Computed values

HSEsol gives CuAg3Se2 (space group Ibam, No. 72) a theoretical band gap E_g of 0.94 eV.
PBE0 gives brownmillerite-type In2Sr2O5 (biaxial ε_∥ = +1.6%, (100) plane) a theoretical band gap E_g of 3.03 eV.
DFT (PBEsol) gives AgCuHgSnTe4 (space group I-4) (+1.5% uniaxial strain along [100]) a theoretical band gap E_g of 0.00 eV.
evGW0@r2SCAN gives LaAu5S4 (space group P-1, No. 2) a theoretical band gap E_g of 1.46 eV.